{"compound": "GeSeS(112) surface", "space_group": "I212121", "method": "DFT (r2SCAN)", "surface energy [J/m²]": 0.39}
{"compound": "ScZrTc4(10-12) surface", "space_group": "P63mc", "method": "DFT (r2SCAN)", "surface energy [J/m²]": 2.57}
{"compound": "Hg2In4Sn3", "space_group": "I4/mmm", "system": "(118) surface", "method": "DFT (r2SCAN)", "surface energy [J/m²]": 0.30}
{"compound": "KNaTa2Si4O14(120) surface", "space_group": "Pc", "method": "DFT (r2SCAN)", "remark": "may be polar", "surface energy [J/m²]": 1.48}
{"compound": "AgInSiSe4(001) surface", "space_group": "I-4", "method": "r²SCAN+rVV10", "remark": "may be polar", "surface energy [J/m²]": 0.56}
{"compound": "Mg6SiO8(100) surface", "space_group": "Fm-3m", "method": "DFT (r2SCAN)", "surface energy [J/m²]": 1.04}
{"compound": "Na2Ta3S6(0001) surface", "space_group": "R32", "system": "another cut", "method": "DFT (r2SCAN)", "surface energy [J/m²]": 0.77}
{"compound": "GeSi2N2(100) surface", "space_group": "Cmc21", "method": "DFT (r2SCAN)", "surface energy [J/m²]": 1.83}
{"compound": "Cs2LiTaO4", "space_group": "Pm-3n", "system": "(111) surface", "method": "DFT (r2SCAN)", "remark": "perhaps lowered by a distortion", "surface energy [J/m²]": 0.15}
{"compound": "sulphur tetrafluoride(110) surface", "space_group": "Fdd2", "method": "r²SCAN+rVV10", "surface energy [J/m²]": 0.09}
{"compound": "Ag2PdWS4", "space_group": "P-42m", "system": "(111) surface", "method": "DFT (r2SCAN)", "remark": "may be polar", "surface energy [J/m²]": 0.49}
{"compound": "nitrogen(III) fluoride(11-21) surface", "space_group": "P63", "method": "r²SCAN+rVV10", "surface energy [J/m²]": 0.10}
{"compound": "CuGaSi2As4(103) surface", "space_group": "I-4", "method": "DFT (r2SCAN)", "surface energy [J/m²]": 0.86}
{"compound": "La8NiRh5(100) surface", "space_group": "I-4", "system": "no spin", "method": "DFT (r2SCAN)", "remark": "perhaps lowered by a distortion", "surface energy [J/m²]": 0.89}
{"compound": "KNaCu6S4(0001) surface", "space_group": "R-3m", "method": "DFT (r2SCAN)", "surface energy [J/m²]": 0.27}
{"compound": "Sr3Ca2YAlSn5O18(310) surface", "space_group": "P21", "method": "DFT (r2SCAN)", "surface energy [J/m²]": 1.37}
{"compound": "KTaN2", "space_group": "I-42d", "system": "(114) surface", "method": "DFT (r2SCAN)", "remark": "may be polar", "surface energy [J/m²]": 1.65}
{"compound": "ReRu2Al3Ge2(001) surface", "space_group": "P4mm", "method": "DFT (r2SCAN)", "surface energy [J/m²]": 1.75}
{"compound": "BeGa2SnAs4(211) surface", "space_group": "I-42m", "method": "DFT (r2SCAN)", "surface energy [J/m²]": 0.85}
{"compound": "ZnGaAs3", "space_group": "Pnn2", "system": "(100) surface", "method": "DFT (r2SCAN)", "surface energy [J/m²]": 0.43}
{"compound": "Y2Pd2O7(211) surface", "space_group": "Fd-3m", "method": "DFT (r2SCAN)", "remark": "may be polar", "surface energy [J/m²]": 2.10}
{"compound": "orthorhombic Ga2Se3", "space_group": "Imm2", "system": "(112) surface", "method": "r²SCAN+rVV10", "remark": "may be polar", "surface energy [J/m²]": 0.58}
{"compound": "Bi3S4Br(100) surface", "space_group": "C2/m", "method": "DFT (r2SCAN)", "surface energy [J/m²]": 0.07}
{"compound": "Cu7Ge2(11-21) surface", "space_group": "P-62m", "method": "DFT (r2SCAN)", "surface energy [J/m²]": 0.94}
{"compound": "ScInSe2", "space_group": "R-3m", "system": "(0001) surface", "method": "DFT (r2SCAN)", "remark": "may be polar", "surface energy [J/m²]": 0.49}
{"compound": "Sc2HfB4N(01-18) surface", "space_group": "R-3m", "method": "DFT (r2SCAN)", "surface energy [J/m²]": 2.37}
{"compound": "Tb3Au5Zn6(012) surface", "space_group": "Immm", "method": "DFT (r2SCAN)", "surface energy [J/m²]": 1.16}
{"compound": "ordered CdSe1.5S0.5(102) surface", "space_group": "P21", "method": "DFT (r2SCAN)", "surface energy [J/m²]": 0.36}
{"compound": "InSb-IV", "space_group": "Cmcm", "system": "(010) surface", "method": "r²SCAN+rVV10", "surface energy [J/m²]": 0.44}
{"compound": "MgZn3Be4Te8", "space_group": "P-4", "system": "(102) surface", "method": "DFT (r2SCAN)", "surface energy [J/m²]": 0.36}
{"compound": "Zr2Nb(0001) surface", "space_group": "P-3m1", "method": "DFT (r2SCAN)", "surface energy [J/m²]": 1.60}
{"compound": "B3O2F5(010) surface", "space_group": "Cc", "system": "another cut", "method": "DFT (r2SCAN)", "surface energy [J/m²]": 0.07}